Calculated properties

With PBEsol (partly with r²SCAN force constants) + T-matrix, we obtain for Ag on Al's site in wurtzite AlN in P63mc (charge -2) (remark: not checked against measurements; the defect's scattering is probably a little low; a charged defect's resonance can depend on the cell's size; from a small supercell, whose images affect the defect strongly) a lowest resonant phonon-scattering frequency (sharp or broad, from the scattering phase shifts) of 2.4 THz.
Calculations on a Ga atom (with a share of the trapped electrons; neighbours O at 1.85, 1.95 and 1.98 Å; nearest metal In at 2.66 Å; 2.41 Å from the defect) at interstitial H (charge -1; as a hydroxyl; nearest metals Zn at 2.4 Å, Ga at 2.4 Å, In at 2.6 Å, In at 2.8 Å and Zn at 3.0 Å) in a-InGaZnO (In:Ga:Zn = 2:1:3) with DFT-r2SCAN (remark: not checked against measurements; a learned potential made the glass; metals trap two of the electrons, and in HSE06 such forms are almost never as stable as charge +1; without the cell's charged background, about 0.2 eV higher per unit of positive charge; with the core hole its sign may differ) yield an initial-state Ga 1s binding-energy shift (relative to its element's mean in the defect-free film) of 0.26 eV and an initial-state Ga 1s binding-energy shift (relative to the same atom without the defect) of 0.21 eV.